Computed values

(101) surface of α-cristobalite SiO2 with 4.9 Q³ silanols/nm², band of the O-H stretch of weakly hydrogen-bonded OH bonded to Hf and Si (mixed with the O-H stretch of weakly hydrogen-bonded OH bonded to Si; one mode per cell) at the reacting site after the step O-HfBr3* + H → O-HfBr2* + HBr (earlier: HfBr4 binds at O-H and loses Br as HBr), 1.6 nm² cell by rev-vdW-DF2 (remark: not checked against measurements; the product may have lower forms) → IR intensity per cell from the dynamic dipole normal to the surface 0.1 km/mol